Computed values

Compound; System; Functional; Result
second intermediate along the reaction coordinate for Si–Ge cleavage by HF₂⁻ in water (SiGe modeled as a SiHF₂-GeH₃ cluster); "3 further explicit waters, etchant at 1 mol/L, associative path; at this point: adduct"; ωB97M-V/SMD//B3LYP-D4; "Si-Ge Wiberg bond order (bond to the leaving group) 0.74; intrinsic atomic orbital charge on the central Si 1.48 e; intrinsic atomic orbital charge on the leaving Ge 0.02 e"
the intermediate in the aqueous oxidation of the Si-Ge bond of Si(OSiH3)3-GeH3 (a cluster model of SiGe under its native oxide) by H2O2; "3 further explicit waters, etchant at 1 mol/L, multistep oxidation; at this point: adduct"; ωB97M-V/SMD//B3LYP-D4; "Si-Ge Wiberg bond order (bond to the leaving group) 0.77; intrinsic atomic orbital charge on the central Si 1.56 e; intrinsic atomic orbital charge on the leaving Ge 0.09 e"
third saddle point along the reaction path for Si–Ge bond rupture by HF in water-solvated SiH₂(GeH₃)-GeH₃ (cluster model for SiGe); "3 further explicit waters, etchant at 1 mol/L, associative path; at this point: H transfer"; ωB97M-V/SMD//B3LYP-D4; "Si-Ge Wiberg bond order (bond to the leaving group) 0.04; intrinsic atomic orbital charge on the central Si 0.92 e; intrinsic atomic orbital charge on the leaving Ge -0.19 e"
SiH₂(OH)-GeH₃ cluster model of SiGe at the second transition state of Si–Ge cleavage by F⁻(aq); "3 further explicit waters, etchant at 1 mol/L, associative path; at this point: Si-Ge breaks"; ωB97M-V/SMD//B3LYP-D4; "Si-Ge Wiberg bond order (bond to the leaving group) 0.28; intrinsic atomic orbital charge on the central Si 1.34 e; intrinsic atomic orbital charge on the leaving Ge -0.31 e"
first transition state for Si–Ge bond cleavage in Si(GeH₃)(OH)₂-GeH₃ (SiGe cluster model) by HF in water; "3 further explicit waters, etchant at 1 mol/L, associative path; at this point: Si-F forms and 2 H transfers"; ωB97M-V/SMD//B3LYP-D4; "Si-Ge Wiberg bond order (bond to the leaving group) 0.90; intrinsic atomic orbital charge on the central Si 1.19 e; intrinsic atomic orbital charge on the leaving Ge 0.15 e; Si-F Wiberg bond order (forming bond) 0.28"
the first transition state in the aqueous cleavage of the Si-Ge bond of Si(OSiH3)3-GeH3 (a cluster model of SiGe under its native oxide) by OH⁻; "3 further explicit waters, etchant at 1 mol/L, associative path; at this point: Si-O forms"; ωB97M-V/SMD//B3LYP-D4; "Si-Ge Wiberg bond order (bond to the leaving group) 0.90; intrinsic atomic orbital charge on the central Si 1.53 e; intrinsic atomic orbital charge on the leaving Ge 0.18 e; Si-O Wiberg bond order (forming bond) 0.14"
the second transition state in the aqueous cleavage of the Si-Ge bond of Si(GeH3)F2-GeH3 (a cluster model of SiGe) by water; "3 further explicit waters, in pure water, associative path; at this point: Si-Ge breaks"; ωB97M-V/SMD//B3LYP-D4; "Si-Ge Wiberg bond order (bond to the leaving group) 0.21; intrinsic atomic orbital charge on the central Si 1.58 e; intrinsic atomic orbital charge on the leaving Ge -0.34 e"
second intermediate in the aqueous oxidation of the Si-Ge bond of Si(OH)3-GeH3 (a cluster model of SiGe) by peracetic acid; "3 further explicit waters, etchant at 1 mol/L, multistep oxidation; at this point: adduct"; ωB97M-V/SMD//B3LYP-D4; "Si-Ge Wiberg bond order (bond to the leaving group) 0.84; intrinsic atomic orbital charge on the central Si 1.53 e; intrinsic atomic orbital charge on the leaving Ge 0.14 e"
first intermediate in the aqueous cleavage of the Si-Ge bond of SiH2(OH)-Ge(GeH3)3 (a cluster model of SiGe) by F⁻; "3 further explicit waters, etchant at 1 mol/L, associative path; at this point: adduct"; ωB97M-V/SMD//B3LYP-D4; "Si-Ge Wiberg bond order (bond to the leaving group) 0.68; intrinsic atomic orbital charge on the central Si 1.13 e; intrinsic atomic orbital charge on the leaving Ge -0.24 e; Si-F Wiberg bond order (new bond) 0.41"
first transition state for Si–Ge bond cleavage in SiH(GeH₃)(SiH₃)-GeH₃ (SiGe cluster model) by HF in water; "3 further explicit waters, etchant at 1 mol/L, associative path; at this point: Si-F forms and 2 H transfers"; ωB97M-V/SMD//B3LYP-D4; "Si-Ge Wiberg bond order (bond to the leaving group) 0.76; intrinsic atomic orbital charge on the central Si 0.41 e; intrinsic atomic orbital charge on the leaving Ge 0.01 e; Si-F Wiberg bond order (forming bond) 0.26"
SiH₂(GeH₃)-GeH₃ in water; before any attack on the bond shown by the dash; ωB97M-V/SMD//B3LYP-D4; "Si-Ge Wiberg bond order (bond to the leaving group) 1; intrinsic atomic orbital charge on the central Si 0.28 e; intrinsic atomic orbital charge on the leaving Ge 0.23 e; HOMO energy -9.557 eV; LUMO energy (may be a diffuse state) 1.316 eV"
first transition state in the aqueous oxidation of the Si-Ge bond of Si(OH)3-GeH3 (a cluster model of SiGe) by HO2⁻; "3 further explicit waters, etchant at 1 mol/L, multistep oxidation; at this point: Si-O forms"; ωB97M-V/SMD//B3LYP-D4; "Si-Ge Wiberg bond order (bond to the leaving group) 0.85; intrinsic atomic orbital charge on the central Si 1.57 e; intrinsic atomic orbital charge on the leaving Ge 0.10 e; Si-O Wiberg bond order (forming bond) 0.21"